compound, symmetry, case, functional, remark, result
polar orthorhombic (Pca21) Hf0.5Zr0.5O2 with Sc on 12.5% of the cation sites and Nb on 12.5% of the cation sites, -, "stress-free, one quasi-random Hf12Zr12Sc4Nb4O64 cell", DFT-HSE06, not checked against measurements, lattice parameter a 5.244 Å; b-axis lattice parameter 5.015 Å; c-axis lattice parameter 5.051 Å
oxygen vacancy defect in an amorphous Al₂O₃ capacitor with top and bottom Ru(0001) electrodes, -, "site in the amorphous Al₂O₃ film with 4 Al bonds, 9.4 Å from the electrode's outermost plane at interface 1, 10.5×10¹³ cm⁻²", DFT-HSE06, one site in one model; includes a wider rearrangement of the stack; a lone defect's would differ; run without spin; not checked against measurements, "formation energy with EF at the electrode Fermi level, relative to O₂ molecules 3.56 eV; ΔE_scav for O from this site to an interstitial position in the bulk-like part of the electrode (< 0 favourable) 4.66 eV; interface segregation energy of O from this site, nearer interface (negative if favourable) 0.53 eV"
β-Si3N4, P63/m, "interstitial Pt, charge -1, spin 1/2, about C3h symmetry", r2SCAN on HSE06 geometries, this charge is never the stable one, spin population summed over all N atoms 0.52 electrons; spin population summed over all Pt atoms 0.35 electrons; spin population summed over all Si atoms 0.13 electrons
a free-standing (010) film of 6 cation layers cut from polar orthorhombic (Pca21) ZrO2, -, "polar axis c, with 3 H2O taken up on each face per 27 Å² cell", PBEsol on r2SCAN+rVV10 geometries, the same calculation in r2SCAN+rVV10 missed its lab check, "surface formation energy (mean of both faces, relative to the crystal and free H2O at 0 K) -0.56 J m⁻²; integral adsorption energy per H₂O, starting from the uncovered film (negative for exothermic uptake) -1.268 eV"
dissociation of adsorbed O₂ into 2 O adatoms on Rh(111) at a Cp coverage of 1.3 nm⁻², -, periodic surface cell of 1.57 square nanometres, RPBE//rev-vdW-DF2, -, "forward barrier Ea,fwd, referenced to the adsorbed reactant 0.13 eV; ETS − E(separately adsorbed products) 2.55 eV"
elementary step Ru(CH₂CHCH₂)* + O* → Ru(CH₂CCH₂)* + OH* on Ru(0001), -, -, r2SCAN+rVV10//rev-vdW-DF2, the same calculation in rev-vdW-DF2 missed its lab check, ΔE‡ from the separately adsorbed reactants 1.95 eV
the gas-phase reaction Fe(CO)4(PMe3) → Fe(CO)4 + PMe3, -, -, ωB97M(2)//PBE0-D3(BJ), this method missed its lab check; far from the other functionals; a ground state's spin is unsure, bond dissociation energy at 298 K (as an enthalpy) 324.1 kJ mol⁻¹
amorphous Si₃₆O₇₅H₆ cell representing SiO₂ with one OH per six silicon atoms, -, "reaction Si-O + H2O → Si-OH + H-O of one molecule with one Si-O bond, at one Si–O–Si linkage of 152°, 1.62 Å breaking bond selected for a low-energy final state, target Si bonded to 4 O, leaving O to 2 Si", PBE0-D3(BJ) on r2SCAN+rVV10 geometries, not checked against measurements; the glass is a bond-switching model, insertion energy of the intact molecule from the gas phase to a site beside the bond in the empty glass -0.72 eV
bare m-HfO₂(-111) surface, -, "ordered monolayer of the sulfonic acid C8H18O3S (R-SO3H → RSO3* + H*, R = octyl, H* on a surface anion), 2-molecule cell, 4.58 molecules/nm²", r2SCAN+rVV10 on rev-vdW-DF2 geometries, this kind of calculation missed its lab check; such changes were mostly too negative, "surface-dipole contribution to the work function change on coating (vacuum-level step, no band bending) -0.61 eV"
"breaking of the Al-O bond in a cluster model of Al₂O₃, AlF₂(H₂O)-OAl(OH)₂(H₂O), on reaction with F⁻ in the aqueous phase", -, "3 extra explicit H2O, [etchant] = 1 M, incoming ligand coordinates to the metal first", r2SCAN-D4/SMD//B3LYP-D4, "this method missed its lab check; the change with temperature is unreliable; the metal has fewer neighbors than in many solids, so may react far more easily than its film; the metal may hold too few waters; ωB97M-V's barriers on metals are below measured ones; forms with a further bridge, which can be much lower, were left out", log10(k_Eyring/s⁻¹) per bond at 80 °C with 1 mol/L etchant 7.9
hydroxylated α-cristobalite SiO₂(101) with 4.9 single silanols per nm², -, "reaction O-GaMe2* + H2O → O-GaMe(OH)* + CH4 (co-reactant's ligand exchange; following O-H* + GaMe3 → O-GaMe2* + CH4; the grafted Ga is bonded to one O and one OH of the surface), 1.63 nm² simulation cell", HSE06-D3(BJ)//r2SCAN+rVV10, r2SCAN+rVV10 missed its lab check on barriers, ΔE‡ (from the adsorbed state) 1.29 eV; saddle-point energy relative to the separated reactants 0.39 eV; activation energy of the reverse reaction starting from the adsorbed products 1.14 eV
amorphous 2:3:1 indium-gallium-zinc oxide, -, "O atom (bonded to 2 In, 1 Ga and 1 Zn; 2.69 Å from the defect) at interstitial H (charge -1; as H on metal; nearest metals Zn at 1.6 Å, Ga at 1.9 Å, Zn at 2.3 Å, Ga at 2.8 Å and Ga at 3.0 Å)", DFT-r2SCAN, "not checked against measurements; a learned potential made the glass; usually not the lowest form at this charge; without the cell's charged background, about 0.2 eV higher per unit of positive charge; with the core hole its sign may differ", "initial-state O 1s core-level shift (CLS) from the mean O binding energy in the defect-free film -0.19 eV; ΔEB(O 1s, initial state) with respect to the same site in the defect-free cell -0.14 eV"
pristine RuAl(110), -, "surface Al atom (bonded to 6 Ru and 3 Al, and to N and C of the adsorbate; 0.3 Å below the adsorbate-free surface's top heavy atom) beside intact adsorbed pyridine, at a coverage of 1.00/nm²", PBEsol ΔSCF on r2SCAN+rVV10 geometries, "its lab check passed, but had no case like this; its calibration, in a metal, may not carry over", Al 2p3/2 XPS peak position on a Fermi-referenced binding-energy scale calibrated with one measured line 72.16 eV
"Mg_Si in δ-Ni₂Si(100) (Ni termination, depth 0.6 Å)", -, b < a < c setting, rev-vdW-DF2, this method missed its lab check on pure metals, "E_seg (vs. equivalent site 3.5 Å deep, negative when this site is preferred) -0.08 eV"
InAl7N8, Cm, "P on N's site, an ordered alloy, on the 2a site with 4 Al neighbours at a mean 1.94 Å", r2SCAN with HSE06 band edges, a charge may not be stable; an unsure finite-size correction; the host's gap may be too narrow, charge-state transition level (3+/2+) referenced to the VBM 0.23 eV; charge-state transition level (3+/2+) under the CBM 4.30 eV
Ru_i in amorphous Ta₄₀W₃₅Si₂₅, -, "geometry-optimized from the largest cavities, site average", DFT-r2SCAN, not checked against measurements; a learned potential made the glass; the glass settled further at some sites, solution energy with respect to elemental bulk Ru -0.07 eV